{"formula": "dried amorphous SiO2, with strained, exposed Si and 1.4 free OH per nm²", "case": "AsH3 adsorbed, 1.45 nm² cell", "xc": "r2SCAN+rVV10", "remark": "one patch of a glass that a learned potential made; the slab has a lower form", "closest As···Si contact, As of the molecule to Si of the surface [angstrom]": 2.50, "Bader charge of the adsorbate [e]": 0.13}